Q: What does DLPNO-CCSD(T)/CBS//B3LYP-D4 plus ωB97M-V/SMD solvation give for the breaking of the Si-O bond in a cluster model of SiO$_{2}$, Si(OH)$_{2}$F-OSiH$_{3}$, on reaction with HF in the aqueous phase (1 further explicit water, etchant at 1 mol/L, associative path) (remark: this method missed its lab check; in ωB97M-V/SMD it lies below a neighboring minimum, so is no barrier from that side)?
A: The ΔG(TS3, Si–O cleavage) vs. separated reactants at 25 °C is 36.4 kJ mol⁻¹.